At the LDA level, an isolated sheet of monoclinic Mo₃SnTe₈ [Pm] (number of layers: 1) shows a density of states within about 0.2 eV of the Fermi energy of 0.446 states/eV per atom.
At the GGA-PBE level, the (10-10) surface of PtAu [R-3m] (4.9 Å film) shows a density of states within about 0.2 eV of the Fermi energy of 1.002 states/eV per atom.
At the r²SCAN level, a (101̄0)-oriented trigonal Ag₃In surface [P3̄m1] (10.4 Å thin film) shows a density of states within about 0.2 eV of the Fermi energy of 0.285 states/eV per atom.
At the GGA-PBE level, a slab cut parallel to the (0001) plane of Mg₃Cd (roughly 10 angstroms thick) shows a density of states within about 0.2 eV of the Fermi energy of 0.469 states/eV per atom.
At the r²SCAN level, tetragonal RuRhAl₂ [P4/mmm] shows a density of states within about 0.2 eV of the Fermi energy of 0.359 states/eV per atom and a ⟨v_F⟩ of 6.164 10⁵ m/s.
According to LDA, a (100)-oriented orthorhombic NiCo₂Si₆ surface [Immm] (7.5 Å thin film) has a density of states within about 0.2 eV of the Fermi energy of 0.527 states/eV per atom.
At the GGA-PBEsol level, a (010)-oriented orthorhombic TiTaSi₄ surface [Amm2] (7.1 Å thin film) shows a density of states within about 0.2 eV of the Fermi energy of 0.478 states/eV per atom.
At the GGA-PBE level, a (001) film of Co2Pd (about 12 Å thick ({110} on the underlying cubic axes)) shows a density of states within about 0.2 eV of the Fermi energy of 1.088 states/eV per atom, a spin polarisation of the electronic states near the Fermi level of -73.89 % and a largest single-site spin moment (m_max) of 2.002 μB.